The Ta interstitial in BN (boron nitride) in F-43m, #216 was studied in DFT-HSE06 (remark: a lower state may be missing; not converged with the cell's size; the guest may have taken a host atom's site; this method missed its lab check on levels), where its emission linewidth at 300 K for hole capture by the 0 charge state equals 0.63 eV. Nb replacing Mg in MgZn3Se4 in P-43m, #215 (alloy with ordered site occupancies) was studied in DFT-HSE06, where its emission linewidth at 300 K for electron capture by the +2 charge state equals 0.32 eV. The Ta interstitial in alpha-alumina was studied in DD-RSH-CAM (remark: a lower state may be missing; the guest may have taken a host atom's site; an unsure finite-size correction; this method missed its lab check on levels), where its emission linewidth at 300 K for electron capture by the +5 charge state equals 0.90 eV. Au replacing Al in Al7BN8 in Cm, #8 (chemically ordered alloy, 4b site, 4 N neighbors, mean bond length 1.90 Å) was studied in DFT-HSE06 (remark: a charge may not be stable), where its emission linewidth at 300 K for electron capture by the -1 charge state equals 0.61 eV. Within DFT-HSE06, Ce on Si's site in ZrSiO4 in I41/amd (remark: a charge may not be stable; not checked against measurements) is found to have an emission linewidth at 300 K for hole capture by the -1 charge state of 0.75 eV. Pd replacing Y in YAG (YAG) was studied in DD-RSH-CAM, where its emission linewidth at 300 K for electron capture by the 0 charge state equals 0.83 eV. Y replacing Ba in rhombohedral barium titanate was studied in DD-RSH-CAM (remark: not converged with the cell's size; this method missed its lab check on levels), where its emission linewidth at 300 K for hole capture by the 0 charge state equals 0.74 eV. Pb replacing Al in Al4Sb3As in P-43m, #215 (alloy with ordered site occupancies) was studied in DFT-HSE06 (remark: this method missed its lab check on levels), where its emission linewidth at 300 K for hole capture by the 0 charge state equals 0.22 eV.